Simulation summary

At the r²SCAN level, a sheet of Nb2S3Te (-1.6% uniaxial strain along a shortest lattice vector) shows a density of states within about 0.2 eV of the Fermi level of 0.780 states/eV per atom, an energy relative to the unstrained cell of 2.116 meV/atom and a uniaxial stress, positive in tension of -0.751 N/m.